DFT results

a shorted capacitor of polar (Pca21) Hf0.5Zr0.5O2 (001) between N-ended TiN(111) electrodes, 8 cation planes thick, ordered alloy, rock-salt TiN strained to fit the film, abrupt single-domain model, polarization counted from cubic fluorite, with 1/2 O removed for each outermost cation at its top interface, polarized toward the top interface, planes counted from the interface that the polarization points away from; r2SCAN+rVV10 (remark: not checked against measurements; an electrode reconstructed); Fermi-level density of states of cation layer 1 0.00034 per eV per cation; Fermi-level density of states of cation layer 2 2e-05 per eV per cation; Fermi-level density of states of cation layer 3 1.4e-06 per eV per cation; Fermi-level density of states of cation layer 4 1.5e-06 per eV per cation; Fermi-level density of states of cation layer 5 1.7e-05 per eV per cation; Fermi-level density of states of cation layer 6 0.00025 per eV per cation